Simulation summary

reaction Si(CH3)2(N(C(CH3)(NCH(CH3)2))(CH(CH3)2))* → Si(CH3)(N(C(CH3)(NCH(CH3)2))(CH(CH3)2))* + CH3* on Co(0001); rev-vdW-DF2; Si-C distance in the transition state (breaking bond) 2.32 Å; magnitude of the transition state's imaginary frequency (rigid slab) 182 cm-1; net Bader charge on the adsorbate in the transition state -0.44 e; zero-point correction to the forward barrier -0.10 eV
surface reaction Si(CH₃)₃_ads → Si(CH₃)₂_ads + CH₃_ads over Pt(111); rev-vdW-DF2; Si-C distance in the transition state (breaking bond) 2.04 Å; magnitude of the transition state's imaginary frequency (rigid slab) 107 cm-1; net Bader charge on the adsorbate in the transition state 0.73 e; zero-point correction to the forward barrier -0.04 eV